| crystal | space group | system | method | quadrupole coupling eQVzz/h of ⁶⁹Ga [MHz] | net spin on the atom (in its Voronoi cell) [electrons] |
|---|---|---|---|---|---|
| wurtzite GaN | P6₃mc, No. 186 | Li substituting for Ga complexed with interstitial H, charge +1, spin 1, about Cs symmetry, nucleus: Ga with 4 N at 1.91 to 1.99 Å and 1 Li at 2.59 Å, 1.99 Å from the atom with the most spin, mean of 2 alike | PBEsol on HSE06 geometries | 14.0 | 0.001 |
| β-Ga₂O₃ | - | C substituting for O complexed with Fe substituting for Ga, charge +3, spin 2, on the Ga site with 6 O at a mean 2.00 Å and the O site with 3 Ga at a mean 1.87 Å, about Cs symmetry, nucleus: Ga with 5 O at 1.88 to 2.03 Å, 3.52 Å from the atom with the most spin, mean of 2 alike | DD-PBE0 on HSE06 geometries | 21.8 | 0.003 |